DFT results

Task: estimate the r²SCAN+D3(BJ)-ATM result for Zr4AsSe2S3 in C2/m (remark: doubtful: it includes the strain energy of another functional's geometry).
Answer: mixing energy relative to Zr4AsSe5 and Zr4AsS5 in the C2/m structure -11.67 meV atom⁻¹